Calculations on PtAu [P4/mmm] with PBEsol yield a volume of 15.9 Å³/atom. Calculations on InAlO₃ [R32] with revPBE yield a volume of 11.0 Å³/atom.